{"compound": "HgNaS4Sb", "space_group": "I-4", "method": "LDA", "lowest optical phonon at the zone centre (negative if imaginary) [cm⁻¹]": 41.79}
{"compound": "CuInZr", "space_group": "P6_3mc", "method": "HSE", "lowest optical phonon at the zone centre (negative if imaginary) [cm⁻¹]": 104.3}
{"compound": "MgRbCl3", "space_group": "Pm-3m", "method": "GGA-PBEsol", "lowest optical phonon at the zone centre (negative if imaginary) [cm⁻¹]": 67.28}
{"compound": "anti-CdI2-type OTi2", "space_group": "P-3m1", "method": "HSE", "lowest optical phonon at the zone centre (negative if imaginary) [cm⁻¹]": 180.3}
{"compound": "Mg5ZnS2Te4", "space_group": "P3m1", "system": "-1.2% biaxial strain in the (0001) plane", "method": "PET-MAD-S 1.6 (machine-learned potential)", "lowest optical phonon at the zone centre (negative if imaginary) [cm⁻¹]": 23.88}
{"compound": "Ag2Rb2Se4Ti", "space_group": "C222", "method": "r²SCAN", "lowest optical phonon at the zone centre (negative if imaginary) [cm⁻¹]": 26.68, "mean electronic relative permittivity": 4.935, "long-wavelength refractive index (mean over directions)": 2.222}
{"compound": "ZrW2S5Se", "space_group": "Cm", "system": "+0.75% biaxial strain in the (001) plane", "method": "r²SCAN+rVV10", "lowest optical phonon at the zone centre (negative if imaginary) [cm⁻¹]": 58.49}
{"compound": "β-AuSe", "system": "uniaxially strained by +1.5% along [001]", "method": "r²SCAN+D3(BJ)", "lowest optical phonon at the zone centre (negative if imaginary) [cm⁻¹]": 53.32}
{"compound": "Nb4W", "space_group": "I4/m", "system": "(001) biaxial strain, ε = +1.5%", "method": "GGA-PBEsol", "lowest optical phonon at the zone centre (negative if imaginary) [cm⁻¹]": 140.3}
{"compound": "IrLa2Te", "space_group": "R-3m", "method": "GGA-PBEsol", "lowest optical phonon at the zone centre (negative if imaginary) [cm⁻¹]": 76.79}
{"compound": "BiGaO4", "space_group": "Cmmm", "method": "SevenNet-l3i5 (machine-learned potential)", "lowest optical phonon at the zone centre (negative if imaginary) [cm⁻¹]": 109.3}
{"compound": "AlAuNb", "space_group": "P6_3/mmc", "method": "HSE", "lowest optical phonon at the zone centre (negative if imaginary) [cm⁻¹]": 65.25}